DFT results

Q: What does transition-state theory on r2SCAN+rVV10 give for the reaction C4H11OSi* → CH2* + C3H9OSi* at a full inhibitor layer of methoxytrimethylsilane (bound by SiMe3(OMe) → SiC4H11O* + ½ H2; 2.5 per nm²) on bare Ru(0001) (1.57 nm² cell) (remark: this method missed its lab check on layers' densities and losses; an unconfirmed saddle; some of the layer's molecules broke further as it was packed; the products may lie far above their lowest places; with estimated vibrations)?
A: The base-10 logarithm of the reverse rate coefficient in s⁻¹ at 250 °C is 5.2.